Calculated properties

Crystal & Space group & System & Method & Cleavage energy [J/m2] \\
\hline
MoVTe$_{4}$ & Cm, #8 & atomically thin sheet, 1-layer & rVV10 & 0.53 \\